Simulation summary

monoclinic zirconium oxide, As atom occupying an O lattice site (As_O), O site type: 3 × Zr at mean 2.09 Å, spin polarization 1 μB at q = 0 and 0 μB at q = -1 | HISS (remark: it has rearranged away from the named sites; one charge is never the lowest (negative U); such values missed their lab check) | Franck–Condon energy EFC in final charge state 0, from the ground-state geometry of initial charge state -1 0.94 eV | dimensionless Huang–Rhys coupling constant S for the defect relaxing in charge state 0 from its charge -1 geometry 23 | accepting-mode phonon energy ħΩ for charge state 0, along the 0/-1 configuration coordinate 34 meV | Franck–Condon energy EFC in final charge state -1, from the ground-state geometry of initial charge state 0 0.97 eV | dimensionless Huang–Rhys coupling constant S for the defect relaxing in charge state -1 from its charge 0 geometry 23 | accepting-mode phonon energy ħΩ for charge state -1, along the 0/-1 configuration coordinate 36 meV